AsGe2Ni9 [P4/mmm] | r²SCAN | absolute value of eQV_zz/h at the arsenic nucleus: 6.48 MHz | highest nuclear quadrupole resonance frequency of arsenic: 3.24 MHz
F5H6N2Sb [Pnma] | r2SCAN+rVV10 | absolute value of eQV_zz/h at the nitrogen nucleus: 4.21 MHz | highest nuclear quadrupole resonance frequency of nitrogen: 3.30 MHz
CaFSbSe2 [P4/nmm] | r2SCAN+rVV10 | absolute value of eQV_zz/h at the antimony nucleus: 180 MHz | highest nuclear quadrupole resonance frequency of antimony: 53.9 MHz | fluorine electric field gradient (Vzz): -0.24 ×10²¹ V/m² | asymmetry parameter of the electric field gradient at F: 0.00
BaCuO6Se2 [C2/c] | r²SCAN | absolute value of eQV_zz/h at the copper nucleus: 30.1 MHz | highest nuclear quadrupole resonance frequency of copper: 15.2 MHz | selenium electric field gradient (Vzz): -34.4 ×10²¹ V/m² | asymmetry parameter of the electric field gradient at Se: 0.11
AlBaIn2Zn [I-4m2] | r²SCAN | absolute value of eQV_zz/h at the zinc nucleus: 10.4 MHz | highest nuclear quadrupole resonance frequency of zinc: 3.13 MHz | indium electric field gradient (Vzz): -2.46 ×10²¹ V/m² | asymmetry parameter of the electric field gradient at In: 0.16 | absolute value of eQV_zz/h at the indium nucleus: 46.0 MHz | highest nuclear quadrupole resonance frequency of indium: 7.65 MHz
Mg2CuIn [P63/mmc] | r²SCAN | absolute value of eQV_zz/h at the copper nucleus: 4.08 MHz | highest nuclear quadrupole resonance frequency of copper: 2.04 MHz | indium electric field gradient (Vzz): 19.9 ×10²¹ V/m² | asymmetry parameter of the electric field gradient at In: 0.00 | absolute value of eQV_zz/h at the indium nucleus: 371 MHz | highest nuclear quadrupole resonance frequency of indium: 61.8 MHz
AgBr6ThTl [P-31c] | r2SCAN+rVV10 | absolute value of eQV_zz/h at the thorium nucleus: 395 MHz | highest nuclear quadrupole resonance frequency of thorium: 119 MHz | bromine electric field gradient (Vzz): -8.51 ×10²¹ V/m² | asymmetry parameter of the electric field gradient at Br: 0.45 | absolute value of eQV_zz/h at the bromine nucleus: 63.5 MHz | highest nuclear quadrupole resonance frequency of bromine: 32.8 MHz
NbVCTe2 [P3m1] | r2SCAN+rVV10 | absolute value of eQV_zz/h at the vanadium nucleus: 0.779 MHz | highest nuclear quadrupole resonance frequency of vanadium: 0.167 MHz | carbon electric field gradient (Vzz): 0.28 ×10²¹ V/m² | asymmetry parameter of the electric field gradient at C: 0.00
LiCa3OsO6 [R-3c] | r²SCAN | absolute value of eQV_zz/h at the calcium nucleus: 1.42 MHz | highest nuclear quadrupole resonance frequency of calcium: 0.304 MHz | oxygen electric field gradient (Vzz): 5.04 ×10²¹ V/m² | asymmetry parameter of the electric field gradient at O: 0.10 | absolute value of eQV_zz/h at the oxygen nucleus: 3.12 MHz | highest nuclear quadrupole resonance frequency of oxygen: 0.933 MHz
Ba3InLaS6 [R-3c] | r2SCAN+rVV10 | absolute value of eQV_zz/h at the lanthanum nucleus: 70.3 MHz | highest nuclear quadrupole resonance frequency of lanthanum: 15.1 MHz | indium electric field gradient (Vzz): -1.81 ×10²¹ V/m² | asymmetry parameter of the electric field gradient at In: 0.00 | absolute value of eQV_zz/h at the indium nucleus: 33.9 MHz | highest nuclear quadrupole resonance frequency of indium: 5.64 MHz
BaGe2PdPt [I-4m2] | r²SCAN | absolute value of eQV_zz/h at the palladium nucleus: 66.1 MHz | highest nuclear quadrupole resonance frequency of palladium: 19.8 MHz | germanium electric field gradient (Vzz): 6.66 ×10²¹ V/m² | asymmetry parameter of the electric field gradient at Ge: 0.23 | absolute value of eQV_zz/h at the germanium nucleus: 31.6 MHz | highest nuclear quadrupole resonance frequency of germanium: 5.24 MHz
Ba2InPd4Zn3 [P-4m2] | r²SCAN | absolute value of eQV_zz/h at the indium nucleus: 27.2 MHz | highest nuclear quadrupole resonance frequency of indium: 4.54 MHz